Computed values

crystal; space group; functional; bandgap (r2SCAN, SOC not included) [eV]
InCu₂BSe₄; I-4, #82; r2SCAN; 0.97
HfInCuSe₂S; Cmcm, #63; r2SCAN; 0.73
RbNaTeO4; P63; r2SCAN; 3.45
TiNa₄O₄; P-1, #2; r2SCAN; 3.98
RaZrAs₂O₈; C2/m, #12; r2SCAN; 4.60
HgNa₃K₃F₈; R-3m, #166; r2SCAN; 3.80
NbAlO₄; C2/m, #12; r2SCAN; 3.41
BaGeO₄H₂; Cc, #9; r2SCAN; 4.72
GaRbCs₂Br₄; Imma, #74; r2SCAN; 3.64
VLiCl₂F₄; I4/mmm, #139; r2SCAN; 1.46
InZnCl₃; Cc, #9; r2SCAN; 3.85
Y₂Rb₂SeS₃; P3m1, #156; r2SCAN; 2.38
C₁₄H₁₃BrF₄N₂O; P-1, #2; r2SCAN; 3.13
Ti₈K₂O₁₇; C2/m, #12; r2SCAN; 3.32
PdTl₂Rb₂O₆; C2/m, #12; r2SCAN; 1.88
Ca(N₃)₂·2H₂O; P2₁/c, #14; r2SCAN; 4.67